According to vdW-DF-cx, SrPtZn (P4/nmm) has a density of states within about 0.2 eV of the Fermi level of 0.334 states/eV per atom.
At the hybrid DFT (HSE06) level, the (010) surface plane of AuCuNi3Sn2 (Cm, no. 8) (d_slab = 3.9 Å) shows a density of states within about 0.2 eV of the Fermi level of 0.603 states/eV per atom.
According to DFT (PBEsol), a (100)-cut slab of BaFeSi3 (thickness t ≈ 8 Å (ordered-cell indices), Co substitution at the outermost Fe sites) has a density of states within about 0.2 eV of the Fermi level of 0.686 states/eV per atom.
At the optPBE-vdW level, the (11-20) surface plane of TbGa2 (P6/mmm, no. 191) (d_slab = 4.2 Å) (remark: doubtful) shows a density of states within about 0.2 eV of the Fermi level of 2.448 states/eV per atom.
According to hybrid DFT (HSE06), the (110) surface plane of LaHfRh2 (P4/mmm, no. 123) (d_slab = 6.9 Å) has a density of states within about 0.2 eV of the Fermi level of 0.612 states/eV per atom.
According to DFT (PBEsol), the (11-20) surface plane of LaYS2 (R-3m, no. 166) (d_slab = 3.9 Å) (remark: doubtful) has a density of states within about 0.2 eV of the Fermi level of 1.064 states/eV per atom.
At the rev-vdW-DF2 level, LaPd2Ga (R-3m, no. 166) shows a density of states within about 0.2 eV of the Fermi level of 0.518 states/eV per atom and a mean Fermi velocity of 5.457 10⁵ m/s.
According to hybrid DFT (HSE06), the (010) surface plane of CaAuIn2 (Cmcm, no. 63) (d_slab = 10.8 Å) (remark: doubtful) has a density of states within about 0.2 eV of the Fermi level of 0.313 states/eV per atom.
At the DFT (r2SCAN) level, the (10-11) surface of Yb5Si3 (P63/mcm) (9.5 Å film) (remark: doubtful) shows a density of states within about 0.2 eV of the Fermi level of 4.705 states/eV per atom.
According to MVS, the (110) surface plane of ScPdCuSn (F-43m, no. 216) (d_slab = 4.5 Å) has a density of states within about 0.2 eV of the Fermi level of 0.565 states/eV per atom.
According to DFT (LDA), a (110)-cut slab of Nb4W3Mo4 (thickness t ≈ 9 Å (ordered-cell indices), Cr substitution at the outermost W sites) has a density of states within about 0.2 eV of the Fermi level of 0.855 states/eV per atom.
According to DFT (PBEsol), Cr2Pd6Ni (Fmmm) (remark: not the ground state) has a density of states within about 0.2 eV of the Fermi level of 1.318 states/eV per atom, a spin polarisation near the Fermi level of 61.15 %, a shear modulus (Hill average) of 74.60 GPa, a Young's modulus (Hill average) of 198.3 GPa, a largest spin moment on one atom of 2.352 μB and a Poisson's ratio (Hill average) of 0.329.
According to DFT (r2SCAN), the (100) surface plane of IrPtNi2Al4 (I4mm, no. 107) (d_slab = 10.1 Å) has a density of states within about 0.2 eV of the Fermi level of 0.376 states/eV per atom.
At the DFT (PBEsol) level, a (10-10)-cut slab of Ni2InGa2 (thickness t ≈ 11 Å (ordered-cell indices), Al substitution at the outermost Ga sites) shows a density of states within about 0.2 eV of the Fermi level of 0.479 states/eV per atom.
At the DFT (r2SCAN) level, a (001) film of ZrGe3 (about 10 Å thick, with Y for the outermost Zr) shows a density of states within about 0.2 eV of the Fermi level of 0.380 states/eV per atom.
At the optPBE-vdW level, the (010) surface plane of Sc3Rh (Pnma, no. 62) (d_slab = 12.6 Å) shows a density of states within about 0.2 eV of the Fermi level of 1.347 states/eV per atom.
At the TM level, an atomically thin sheet of Ni5SnSe2 (I4/mmm, no. 139) (2-layer-thick film) shows a density of states within about 0.2 eV of the Fermi level of 0.606 states/eV per atom.
According to hybrid DFT (HSE06), the (110) surface plane of La2AsSe (P4/mmm, no. 123) (d_slab = 6.1 Å) has a density of states within about 0.2 eV of the Fermi level of 0.398 states/eV per atom.
At the HSEsol level, Mg5Hf3 (P4/mmm, no. 123) shows a density of states within about 0.2 eV of the Fermi level of 0.495 states/eV per atom.
According to OFR2, TaPt2Pd (Pmmn, no. 59) has a density of states within about 0.2 eV of the Fermi level of 0.431 states/eV per atom.
According to DFT (r2SCAN), the (111) surface plane of Ni2As (Fm-3m, no. 225) (d_slab = 9.3 Å) has a density of states within about 0.2 eV of the Fermi level of 0.776 states/eV per atom.
According to DFT (PBEsol), the (110) surface plane of Zr4NbZn5 (P4/mmm, no. 123) (d_slab = 4.8 Å) has a density of states within about 0.2 eV of the Fermi level of 1.110 states/eV per atom.
According to DFT (r2SCAN), the (100) surface of KNi2Sb2P2 (Immm) (15.7 Å film) has a density of states within about 0.2 eV of the Fermi level of 0.459 states/eV per atom.
According to HISS, Ti5NiGa4 (P4/mmm, no. 123) has a density of states within about 0.2 eV of the Fermi level of 0.535 states/eV per atom.